We ran HSE06 on the (010) surface of Cr2O3 (Immm) (3.9 Å film) (remark: not the ground state) and found that its total magnetic moment per atom is 1.20 μ_B/atom.
When the (1 0 0) facet of Pt$_{2}$NiZn (#139) (d$_{slab}$ = 3.9 Å) is calculated with TM, the total magnetic moment per atom is 0.28 μ_B/atom.
We ran r2SCAN on PdNi$_{4}$ (#139) and found that its total magnetic moment per atom is 0.67 μ_B/atom.
We ran HSEsol on Mn$_{2}$CoO$_{6}$ (#12) (remark: not the ground state) and found that its total magnetic moment per atom is 0.78 μ_B/atom.
When the (0001) facet of 1T-Li$_{2}$NiO$_{2}$ (d$_{slab}$ = 9.9 Å) is calculated with LDA+U+SOC, the total magnetic moment per atom is 0.40 μ_B/atom.
We ran HSE06 on the (0 0 1) facet of Mo$_{2}$IrNiGe$_{2}$ (#115) (d$_{slab}$ = 6.3 Å) and found that its total magnetic moment per atom is 0.46 μ_B/atom.
We ran r2SCAN on the (1 0 1) facet of FeBi$_{2}$ (#140) (d$_{slab}$ = 4.4 Å) and found that its total magnetic moment per atom is 0.98 μ_B/atom.
We ran optB88-vdW on Cu$_{3}$AgBr$_{2}$Cl$_{6}$ (#8) and found that its total magnetic moment per atom is 0.00 μ_B/atom.
When the (1 0 0) facet of Mn$_{4}$Co$_{3}$Ni (#139) (d$_{slab}$ = 8.0 Å) is calculated with HSE12, the total magnetic moment per atom is 2.68 μ_B/atom.
When the (11$\bar{2}$0) facet of Fe$_{2}$Co$_{2}$PtNi (#164) (d$_{slab}$ = 8.1 Å) is calculated with r2SCAN+rVV10, the total magnetic moment per atom is 1.85 μ_B/atom.
When the (1 1 0) facet of Cr$_{2}$Rh$_{3}$Zn (#123) (d$_{slab}$ = 4.2 Å) is calculated with r2SCAN, the total magnetic moment per atom is 0.98 μ_B/atom.
We ran HISS on Fe$_{4}$Co$_{3}$Pd (#139) and found that its total magnetic moment per atom is 2.32 μ_B/atom.
We ran HISS on Fe$_{3}$Co$_{2}$Ni (#99) and found that its total magnetic moment per atom is 2.21 μ_B/atom.
When Mn$_{4}$Fe$_{2}$Pd$_{2}$CoNi$_{3}$ (#107) is calculated with PBEsol, the total magnetic moment per atom is 2.04 μ_B/atom.
We ran vdW-DF-C09 on TiP (I41md) and found that its total magnetic moment per atom is 0.16 μ_B/atom.
We ran MGGAC on the (1 0 0) facet of IrRhCo$_{2}$ (#119) (d$_{slab}$ = 7.2 Å) and found that its total magnetic moment per atom is 1.45 μ_B/atom.
When FeCo4 (I4/m) is calculated with PBEsol, the total magnetic moment per atom is 1.90 μ_B/atom. Experiment gives Fe0.2Co0.8 (alloy) a saturation moment per atom of 1.95 μB.
When HfTi$_{2}$VO$_{8}$ (#71) is calculated with r2SCAN, the total magnetic moment per atom is 0.08 μ_B/atom.
We ran HSE12s on CoRuNi4Cu6 (Cm) (remark: doubtful) and found that its total magnetic moment per atom is 0.64 μ_B/atom.
We ran PBEsol on MoFe$_{4}$ (#87) and found that its total magnetic moment per atom is 1.63 μ_B/atom.
When the (11$\bar{2}$0) facet of Co$_{4}$PdNi (#156) (d$_{slab}$ = 7.6 Å) is calculated with SOGGA, the total magnetic moment per atom is 1.32 μ_B/atom.
We ran r2SCAN on Y$_{3}$Fe$_{2}$B$_{2}$N$_{3}$ (#139) and found that its total magnetic moment per atom is 0.26 μ_B/atom.
We ran PBEsol on the (0 1 0) facet of uranium monosilicide (#62) (d$_{slab}$ = 3.5 Å) and found that its total magnetic moment per atom is 1.41 μ_B/atom.
When the (0 0 1) facet of NdTeCl (#129) (d$_{slab}$ = 8.0 Å) is calculated with PBEsol, the total magnetic moment per atom is 1.00 μ_B/atom.
We ran HSE06 on Cs2FeF6 (P-3m1) and found that its total magnetic moment per atom is 0.22 μ_B/atom.
We ran LDA on a (100)-oriented film of NbNi$_{8}$ (parent-cubic {110} orientation, with a thickness of about 11 Å) (remark: doubtful: the smearing may have much effect on the result) and found that its total magnetic moment per atom is 0.12 μ_B/atom.
We ran PBEsol on the (0001) surface of V3C2 (R-3c) (6.8 Å film) and found that its total magnetic moment per atom is 0.45 μ_B/atom.
We ran HSE06 on the (100) surface of PtNi6Zn2 (C2/m) (7.6 Å film) and found that its total magnetic moment per atom is 0.58 μ_B/atom.
When the (11$\bar{2}$0) facet of Ni$_{3}$AgAl$_{4}$ (#160) (d$_{slab}$ = 6.8 Å) is calculated with r2SCAN, the total magnetic moment per atom is 0.25 μ_B/atom.
We ran PBEsol on a (100) film of Fe2Pt2Ni5 (about 12 Å thick (on the ordered crystal's own axes), with Pd for the outermost Ni) and found that its total magnetic moment per atom is 0.98 μ_B/atom.
We ran PBEsol on the (1 0 1) facet of Cr$_{5}$Al (#123) (d$_{slab}$ = 10.9 Å) (remark: doubtful) and found that its total magnetic moment per atom is 0.38 μ_B/atom.
When the (001) surface of Ir6CoGa5 (Immm) (19.1 Å film) is calculated with HSE06, the total magnetic moment per atom is 0.23 μ_B/atom.